- CrAlS3 [Cmc21]: rVV10 (remark: doubtful) hole effective mass (harmonic mean over directions) 1.764 m0
- Ag4AuSn [No. 5], -3.6% [001] uniaxial strain: PBEsol D(E) averaged from about 0.2 eV below to about 0.2 eV above EF 0.268 states/eV per atom, stress along the uniaxial loading direction (positive for tension) -3.264 GPa